Relaxed structures from a DFT study of interstitial Be at the B core of the 30° Shockley partial in BAs (F-43m)

They can include metastable forms and reference structures, such as a clean host or a free molecule. Learned potentials proposed many of the starting structures, and made any amorphous part.

The defect in the perfect supercell (As288B288Be), relaxed in r2SCAN:
577
Lattice="17.5808 -16.5754 0 17.5808 16.5754 0 0 0 13.5337" pbc="T T T"
As 17.581 -14.503 -0.001
B 19.534 -13.813 -0.001
As 13.675 -11.738 -0.001
As 19.532 -11.742 0
B 21.486 -11.053 0
B 15.627 -11.049 0
As 9.767 -8.978 -0.001
As 15.627 -8.978 0
As 21.485 -8.979 0.001
B 11.72 -8.288 -0.001
B 17.58 -8.287 0
B 23.437 -8.294 0.001
As 11.72 -6.216 0
As 17.579 -6.216 0
As 23.421 -6.222 0.002
B 7.814 -5.525 -0.001
B 13.673 -5.526 0
B 19.532 -5.525 0.001
B 25.417 -5.518 0
Be 27.351 -4.837 0
As 7.814 -3.453 -0.001
As 13.673 -3.454 0
As 19.529 -3.453 0.001
As 31.265 -3.451 -0.001
As 25.336 -3.412 0
B 3.908 -2.763 -0.001
B 9.767 -2.763 0
B 15.626 -2.764 0.001
B 21.483 -2.762 0.001
B 27.349 -2.786 0
As 3.907 -0.691 -0.001
As 9.767 -0.692 0
As 15.627 -0.692 0.001
As 21.486 -0.69 0
As 33.21 -0.688 -0.001
B 0.001 0 -0.001
B 5.861 -0.001 0
B 11.721 -0.002 0
B 17.58 -0.001 0.001
B 23.439 0.004 0
B 29.306 0.006 -0.001
As 5.859 2.07 0
As 11.722 2.07 0.001
As 17.581 2.071 0
As 23.439 2.077 -0.001
As 29.301 2.075 -0.001
B 7.813 2.76 0.001
B 13.675 2.759 0.001
B 19.534 2.763 0
B 25.393 2.765 -0.001
As 7.812 4.831 0.001
As 13.677 4.83 0.001
As 19.535 4.835 0
As 25.394 4.836 -0.001
B 9.768 5.516 0.001
B 15.63 5.523 0
B 21.488 5.526 0
B 27.348 5.526 -0.001
As 9.768 7.586 0.001
As 15.63 7.595 0
As 21.488 7.598 -0.001
B 11.733 8.252 0.001
B 17.584 8.286 0
B 23.441 8.288 -0.001
As 11.782 10.316 0
As 17.585 10.358 -0.001
As 23.442 10.36 -0.001
B 13.711 11.049 0
B 19.537 11.05 -0.001
As 19.536 13.122 -0.001
B 15.636 13.815 -0.001
B 16.606 -13.811 1.691
As 16.604 -11.739 1.691
As 22.461 -11.745 1.693
B 12.697 -11.049 1.691
B 18.557 -11.05 1.692
As 12.697 -8.978 1.691
As 18.556 -8.978 1.692
As 24.41 -8.988 1.694
B 8.79 -8.287 1.691
B 14.65 -8.288 1.691
B 20.509 -8.288 1.693
As 26.341 -6.258 1.742
As 8.791 -6.216 1.691
As 14.65 -6.216 1.692
As 20.508 -6.216 1.693
B 10.744 -5.525 1.691
B 16.603 -5.526 1.692
B 22.456 -5.524 1.697
B 28.312 -5.516 1.672
As 4.884 -3.453 1.691
As 10.744 -3.454 1.691
As 16.603 -3.454 1.692
As 22.452 -3.452 1.697
As 28.355 -3.412 1.74
B 6.838 -2.763 1.691
B 12.697 -2.764 1.692
B 18.554 -2.763 1.692
B 24.392 -2.745 1.712
B 30.308 -2.746 1.701
As 0.978 -0.691 1.691
As 6.837 -0.691 1.692
As 12.698 -0.692 1.692
As 18.556 -0.691 1.692
As 24.413 -0.68 1.695
As 30.283 -0.68 1.692
B 2.93 -0.001 1.691
B 8.791 -0.001 1.692
B 14.651 -0.002 1.692
B 20.509 0.001 1.692
B 26.368 0.006 1.695
B 32.236 0.005 1.691
As 2.929 2.071 1.691
As 8.791 2.07 1.692
As 14.652 2.07 1.693
As 20.51 2.073 1.692
As 26.37 2.075 1.691
As 32.233 2.076 1.691
B 4.882 2.76 1.692
B 10.745 2.759 1.693
B 16.604 2.761 1.692
B 22.463 2.765 1.692
B 28.324 2.764 1.691
As 10.746 4.83 1.694
As 16.606 4.833 1.692
As 22.464 4.836 1.691
As 28.324 4.836 1.691
B 6.834 5.518 1.693
B 12.7 5.517 1.695
B 18.558 5.525 1.692
B 24.417 5.527 1.691
As 12.705 7.586 1.698
As 18.559 7.596 1.692
As 24.418 7.598 1.691
B 8.784 8.253 1.702
B 14.654 8.285 1.694
B 20.512 8.288 1.691
As 14.663 10.356 1.697
As 20.513 10.36 1.691
B 16.612 11.05 1.694
B 22.466 11.051 1.691
As 16.608 13.121 1.692
B 18.56 13.813 1.691
As 17.581 -14.503 3.383
B 19.534 -13.813 3.383
As 13.674 -11.739 3.383
As 19.533 -11.741 3.383
B 21.486 -11.052 3.384
B 15.627 -11.049 3.383
As 9.767 -8.977 3.383
As 15.626 -8.978 3.383
As 21.483 -8.98 3.385
B 11.72 -8.287 3.383
B 17.579 -8.288 3.384
B 23.438 -8.29 3.385
As 11.72 -6.216 3.383
As 17.577 -6.216 3.385
As 23.429 -6.219 3.389
B 7.814 -5.525 3.382
B 13.673 -5.526 3.383
B 19.53 -5.525 3.385
B 25.375 -5.525 3.413
As 7.814 -3.453 3.383
As 13.673 -3.454 3.384
As 19.528 -3.454 3.386
As 25.389 -3.45 3.389
As 31.266 -3.454 3.39
B 3.909 -2.762 3.383
B 9.767 -2.763 3.383
B 15.626 -2.764 3.384
B 21.48 -2.761 3.388
B 27.342 -2.747 3.41
As 3.907 -0.691 3.383
As 9.767 -0.692 3.384
As 15.627 -0.692 3.384
As 21.485 -0.689 3.384
As 27.346 -0.68 3.387
As 33.211 -0.689 3.384
B 0.002 0.001 3.383
B 5.861 -0.001 3.383
B 11.721 -0.002 3.384
B 17.58 -0.001 3.384
B 23.438 0.005 3.387
B 29.302 0.003 3.383
As 5.86 2.071 3.384
As 11.722 2.069 3.385
As 17.581 2.071 3.384
As 23.439 2.077 3.384
As 29.302 2.077 3.383
B 7.814 2.76 3.384
B 13.675 2.759 3.385
B 19.534 2.762 3.384
B 25.393 2.766 3.384
B 31.255 2.765 3.383
As 7.813 4.831 3.385
As 13.677 4.829 3.387
As 19.535 4.835 3.384
As 25.394 4.838 3.383
B 9.769 5.517 3.386
B 15.63 5.522 3.385
B 21.488 5.526 3.383
B 27.347 5.526 3.383
As 9.771 7.586 3.392
As 15.632 7.594 3.386
As 21.488 7.598 3.383
B 11.724 8.279 3.386
B 17.584 8.286 3.384
B 23.441 8.289 3.382
As 11.732 10.351 3.396
As 17.586 10.358 3.385
As 23.442 10.36 3.382
B 13.682 11.049 3.385
B 19.538 11.05 3.384
As 19.537 13.122 3.383
B 15.635 13.813 3.385
B 16.604 -13.812 5.074
As 16.603 -11.741 5.075
As 22.464 -11.742 5.076
B 18.556 -11.05 5.075
B 12.697 -11.049 5.074
As 12.696 -8.978 5.075
As 18.555 -8.979 5.075
As 24.417 -8.98 5.076
B 8.79 -8.287 5.074
B 14.65 -8.287 5.075
B 20.508 -8.289 5.076
As 8.79 -6.215 5.074
As 14.648 -6.216 5.075
As 20.505 -6.217 5.078
As 26.372 -6.22 5.083
B 10.743 -5.525 5.074
B 16.601 -5.526 5.075
B 22.457 -5.525 5.079
B 28.324 -5.525 5.08
As 4.885 -3.453 5.074
As 10.743 -3.454 5.075
As 16.601 -3.454 5.076
As 22.46 -3.454 5.076
As 28.328 -3.453 5.082
B 6.838 -2.763 5.075
B 12.697 -2.764 5.075
B 18.554 -2.763 5.077
B 24.413 -2.76 5.08
B 30.281 -2.762 5.075
As 0.978 -0.691 5.075
As 6.837 -0.691 5.075
As 12.698 -0.693 5.075
As 18.556 -0.691 5.076
As 24.416 -0.687 5.076
As 30.279 -0.69 5.074
B 2.931 0 5.075
B 8.791 -0.001 5.075
B 14.651 -0.003 5.076
B 20.509 0.001 5.076
B 26.368 0.006 5.078
B 32.233 0.001 5.075
As 2.93 2.072 5.075
As 8.791 2.07 5.076
As 14.652 2.069 5.076
As 20.51 2.073 5.075
As 26.37 2.077 5.076
As 32.231 2.073 5.074
B 4.883 2.762 5.075
B 10.745 2.758 5.077
B 16.605 2.761 5.076
B 22.463 2.765 5.076
B 28.325 2.765 5.075
As 10.746 4.829 5.078
As 16.605 4.833 5.076
As 22.464 4.837 5.075
As 28.324 4.837 5.074
B 6.836 5.523 5.077
B 12.699 5.52 5.077
B 18.559 5.525 5.076
B 24.417 5.528 5.074
As 12.7 7.594 5.077
As 18.56 7.597 5.075
As 24.418 7.599 5.074
B 8.791 8.284 5.077
B 14.653 8.286 5.076
B 20.513 8.289 5.075
As 14.654 10.358 5.076
As 20.514 10.36 5.075
B 16.609 11.05 5.076
B 22.467 11.051 5.074
As 16.61 13.122 5.076
B 18.562 13.813 5.075
As 17.581 -14.503 6.766
B 19.534 -13.813 6.766
As 13.673 -11.739 6.766
As 19.533 -11.741 6.767
B 21.486 -11.051 6.767
B 15.626 -11.05 6.766
As 9.766 -8.977 6.766
As 15.625 -8.978 6.767
As 21.486 -8.979 6.767
B 11.719 -8.287 6.766
B 17.578 -8.288 6.767
B 23.439 -8.29 6.768
As 11.719 -6.216 6.767
As 17.576 -6.216 6.767
As 23.438 -6.218 6.768
B 7.814 -5.525 6.766
B 13.671 -5.526 6.767
B 19.529 -5.525 6.768
B 25.392 -5.524 6.767
As 7.814 -3.453 6.766
As 13.672 -3.454 6.767
As 19.53 -3.454 6.768
As 25.395 -3.454 6.767
As 31.261 -3.454 6.767
B 3.909 -2.762 6.766
B 9.767 -2.763 6.767
B 15.625 -2.764 6.767
B 21.484 -2.762 6.768
B 27.346 -2.761 6.767
As 3.908 -0.691 6.766
As 9.767 -0.692 6.767
As 15.627 -0.693 6.767
As 21.486 -0.69 6.767
As 27.349 -0.687 6.766
As 33.21 -0.69 6.766
B 0.001 0 6.766
B 5.861 0 6.767
B 11.721 -0.003 6.767
B 17.58 -0.001 6.768
B 23.439 0.003 6.767
B 29.302 0.002 6.766
As 5.86 2.071 6.767
As 11.722 2.068 6.767
As 17.581 2.071 6.767
As 23.44 2.075 6.766
As 29.302 2.074 6.766
B 7.814 2.761 6.767
B 13.676 2.759 6.767
B 19.534 2.763 6.767
B 25.392 2.768 6.766
B 31.255 2.764 6.766
As 7.814 4.833 6.768
As 13.677 4.83 6.768
As 19.535 4.835 6.767
As 25.393 4.839 6.766
B 9.768 5.521 6.768
B 15.629 5.523 6.768
B 21.488 5.527 6.766
B 27.347 5.527 6.766
As 9.77 7.592 6.768
As 15.63 7.595 6.767
As 21.489 7.599 6.766
B 11.722 8.285 6.768
B 17.583 8.287 6.767
B 23.441 8.29 6.766
As 11.724 10.357 6.767
As 17.586 10.359 6.766
As 23.443 10.361 6.766
B 13.677 11.05 6.767
B 19.538 11.05 6.766
As 19.538 13.122 6.766
B 15.631 13.813 6.766
B 16.604 -13.812 8.458
As 16.603 -11.74 8.458
As 22.464 -11.742 8.459
B 18.556 -11.051 8.458
B 12.697 -11.049 8.458
As 12.696 -8.977 8.458
As 18.555 -8.979 8.459
As 24.417 -8.98 8.459
B 8.79 -8.287 8.458
B 14.649 -8.288 8.458
B 20.508 -8.289 8.458
As 8.79 -6.215 8.458
As 14.648 -6.216 8.458
As 20.505 -6.217 8.458
As 26.372 -6.219 8.453
B 10.743 -5.525 8.458
B 16.601 -5.526 8.459
B 22.457 -5.525 8.456
B 28.325 -5.524 8.455
As 4.885 -3.453 8.458
As 10.743 -3.454 8.459
As 16.601 -3.454 8.458
As 22.46 -3.453 8.459
As 28.328 -3.452 8.452
B 6.838 -2.763 8.458
B 12.696 -2.764 8.459
B 18.554 -2.763 8.458
B 24.413 -2.759 8.455
B 30.281 -2.762 8.457
As 0.978 -0.69 8.457
As 6.837 -0.691 8.458
As 12.697 -0.693 8.459
As 18.556 -0.691 8.459
As 24.416 -0.687 8.458
As 30.279 -0.689 8.457
B 2.931 0 8.458
B 8.791 -0.001 8.459
B 14.651 -0.002 8.459
B 20.509 0.001 8.459
B 26.368 0.007 8.455
B 32.233 0.001 8.457
As 2.93 2.072 8.458
As 8.791 2.07 8.459
As 14.652 2.069 8.459
As 20.51 2.073 8.459
As 26.37 2.078 8.456
As 32.232 2.073 8.457
B 4.883 2.762 8.459
B 10.745 2.758 8.459
B 16.605 2.761 8.459
B 22.463 2.766 8.457
B 28.324 2.765 8.457
As 10.746 4.829 8.458
As 16.606 4.833 8.459
As 22.464 4.837 8.457
As 28.324 4.837 8.457
B 6.837 5.523 8.459
B 12.699 5.521 8.459
B 18.559 5.525 8.458
B 24.417 5.529 8.457
As 12.7 7.594 8.458
As 18.56 7.597 8.458
As 24.417 7.599 8.457
B 8.791 8.285 8.459
B 14.653 8.286 8.458
B 20.513 8.289 8.458
As 14.655 10.358 8.457
As 20.514 10.36 8.457
B 16.609 11.05 8.457
B 22.467 11.051 8.458
As 16.61 13.122 8.456
B 18.562 13.813 8.457
As 17.581 -14.503 10.149
B 19.534 -13.813 10.15
As 13.674 -11.739 10.149
B 15.627 -11.049 10.149
As 9.767 -8.977 10.149
As 15.627 -8.978 10.15
As 21.483 -8.98 10.15
B 11.72 -8.287 10.15
As 23.43 -6.218 10.147
B 19.53 -5.525 10.15
B 25.377 -5.525 10.125
As 19.529 -3.454 10.15
As 31.266 -3.453 10.142
As 25.39 -3.45 10.145
B 3.908 -2.762 10.15
B 21.481 -2.762 10.148
B 27.342 -2.745 10.123
As 3.907 -0.691 10.15
As 27.346 -0.679 10.145
As 33.211 -0.689 10.148
B 0.002 0.001 10.149
B 23.438 0.006 10.147
B 29.302 0.004 10.148
As 23.439 2.077 10.148
As 29.302 2.077 10.148
B 25.393 2.767 10.148
B 31.255 2.765 10.149
As 13.677 4.829 10.149
As 19.535 4.835 10.15
As 25.394 4.838 10.148
B 9.769 5.517 10.149
B 15.63 5.523 10.15
B 21.488 5.527 10.15
B 27.347 5.527 10.149
As 9.771 7.587 10.144
As 15.632 7.594 10.148
As 21.489 7.598 10.149
B 11.724 8.28 10.149
B 17.584 8.287 10.149
B 23.441 8.289 10.15
As 11.733 10.352 10.139
As 17.587 10.358 10.147
As 23.442 10.36 10.15
B 13.683 11.05 10.147
B 19.538 11.05 10.149
As 19.537 13.122 10.149
B 15.636 13.813 10.147
As 19.533 -11.741 10.15
B 21.486 -11.052 10.15
B 17.579 -8.288 10.15
B 23.438 -8.29 10.15
As 11.72 -6.216 10.15
As 17.577 -6.216 10.15
B 7.814 -5.525 10.15
B 13.673 -5.526 10.15
As 7.814 -3.453 10.15
As 13.673 -3.454 10.15
B 9.767 -2.763 10.15
B 15.626 -2.764 10.151
As 9.767 -0.692 10.15
As 15.627 -0.692 10.151
As 21.485 -0.689 10.15
B 5.861 -0.001 10.15
B 11.721 -0.002 10.151
B 17.58 -0.001 10.151
As 5.86 2.071 10.15
As 11.722 2.069 10.15
As 17.581 2.071 10.151
B 7.814 2.76 10.15
B 13.675 2.759 10.15
B 19.534 2.763 10.15
As 7.813 4.831 10.15
B 16.605 -13.811 11.841
As 16.604 -11.74 11.842
As 22.461 -11.745 11.842
B 12.697 -11.049 11.841
B 18.557 -11.05 11.842
As 12.697 -8.978 11.841
As 18.557 -8.978 11.842
As 24.409 -8.988 11.842
B 8.79 -8.287 11.841
B 14.65 -8.287 11.841
B 20.509 -8.288 11.842
As 26.342 -6.258 11.794
As 8.79 -6.215 11.841
As 14.65 -6.216 11.842
As 20.508 -6.216 11.843
B 10.744 -5.525 11.842
B 16.603 -5.526 11.842
B 22.457 -5.524 11.84
As 4.884 -3.453 11.841
As 10.744 -3.454 11.842
As 16.602 -3.454 11.842
As 22.452 -3.453 11.839
As 28.355 -3.411 11.793
B 6.838 -2.763 11.842
B 12.697 -2.764 11.842
B 18.554 -2.763 11.843
B 24.392 -2.745 11.822
B 30.309 -2.745 11.832
As 0.977 -0.691 11.841
As 6.837 -0.691 11.842
As 12.697 -0.692 11.842
As 18.556 -0.691 11.843
As 24.413 -0.678 11.838
As 30.284 -0.68 11.84
B 2.931 0 11.841
B 8.791 -0.001 11.842
B 14.651 -0.002 11.843
B 20.509 0.001 11.842
B 26.368 0.007 11.837
B 32.237 0.005 11.841
As 2.929 2.071 11.842
As 8.791 2.07 11.842
As 14.652 2.07 11.842
As 20.51 2.073 11.842
As 26.37 2.076 11.841
As 32.233 2.077 11.84
B 4.882 2.76 11.842
B 10.745 2.759 11.842
B 16.605 2.761 11.843
B 22.463 2.765 11.841
B 28.324 2.765 11.841
As 10.746 4.83 11.841
As 16.606 4.833 11.842
As 22.464 4.836 11.841
As 28.325 4.836 11.841
B 6.834 5.518 11.843
B 12.7 5.517 11.841
B 18.558 5.525 11.842
B 24.417 5.527 11.841
As 12.704 7.587 11.837
As 18.559 7.596 11.841
As 24.418 7.598 11.841
B 8.784 8.253 11.834
B 14.654 8.285 11.841
B 20.512 8.288 11.841
As 14.663 10.356 11.836
As 20.513 10.36 11.841
B 16.613 11.05 11.839
B 22.466 11.05 11.841
As 16.608 13.122 11.84
B 18.56 13.813 11.841
B 28.313 -5.518 11.862
As 27.347 -0.67 13.532
B 31.256 2.765 13.532
